Calculated properties

HfO$_2$ (Pca2$_1$), Sc-on-Hf substitution next to a C-on-O substitution, charge 0, spin 1/2, on the O site with 3 Hf at a mean 2.10 Å, about C1 symmetry, nucleus: Hf with 7 O at 2.03 to 2.25 Å, 4.64 Å from the atom with the most spin; PBEsol on HSE06 geometries (remark: this charge is never the stable one; the electron may be partly the host's own); atomic spin population (Voronoi partitioning): 0.004 electrons
cassiterite (SnO$_2$), Nb-on-Sn substitution next to an Al-on-Sn substitution, charge +1, spin 1/2, about Cs symmetry, nucleus: Sn with 6 O at 2.07 to 2.08 Å, 4.61 Å from the atom with the most spin; r2SCAN on HSE06 geometries; atomic spin population (Voronoi partitioning): -0.001 electrons
4H-SiC (P6$_3$mc), F interstitial next to a Sc-on-Si substitution, 4H polytype, charge +1, spin 1/2, on the quasi-cubic site of Si, about Cs symmetry, nucleus: Si with 4 C at 1.84 to 1.97 Å and 1 Sc at 2.60 Å, 1.88 Å from the atom with the most spin; r2SCAN on HSE06 geometries; atomic spin population (Voronoi partitioning): 0.005 electrons
monoclinic ZrO$_2$ (P2$_1$/c), Ti-on-Zr substitution next to a Mg-on-Zr substitution, charge -1, spin 1/2, about C1 symmetry, nucleus: Ti with 7 O at 1.78 to 2.51 Å, part of the defect, 4.22 Å from the atom with the most spin; PBEsol on HSE06 geometries (remark: this charge is never the stable one); atomic spin population (Voronoi partitioning): -0.001 electrons
ZrHfO$_4$ (Pc), S-on-O substitution, polar orthorhombic phase, Hf and Zr in alternate (001) planes, charge -1, spin 1/2, on the O site with 1 Hf and 2 Zr at a mean 2.11 Å, about C1 symmetry, nucleus: Zr with 7 O at 2.01 to 2.34 Å, 3.83 Å from the atom with the most spin; r2SCAN on HSE06 geometries; atomic spin population (Voronoi partitioning): 0.030 electrons
diamond cubic Si (Fd-3m), Zn on Si's site next to interstitial Co, charge 0, spin 1/2, about Cs symmetry, nucleus: Si with 4 Si at 2.36 to 2.39 Å and 1 Co at 2.81 Å, 2.81 Å from the atom with the most spin, mean of 2 alike; DD-PBE0 on HSE06 geometries (remark: the ground state is unsure; may be spin-contaminated); atomic spin population (Voronoi partitioning): -0.003 electrons